According to HSE06 on r2SCAN+rVV10 geometries, an M-phase (P21/c) HfO2 (001) film with 6 layers of metal ions and vacuum on both sides (at +1.5% biaxial strain, bare) (remark: not checked against measurements; the k-mesh can miss a band edge) has an E_vac − E_VBM averaged over both surfaces of 7.96 eV, an electron affinity averaged over both surfaces of 2.74 eV and a theoretical band-gap energy (counting any surface states) of 5.2 eV.
According to r2SCAN+rVV10, a free-standing (111) film of 2 cation layers cut from non-polar orthorhombic (Pbcn) ZrO2 (indexed on a 5.0 × 5.6 × 5.2 Å cell, bare) (remark: the same calculation in HSE06 missed its lab check; the Pbcn crystal isn't quite a minimum; it may have no barrier to the lower form; only metastable; the k-mesh can miss a band edge) has an ionization energy from the bulk VBM averaged over both surfaces of 7.22 eV.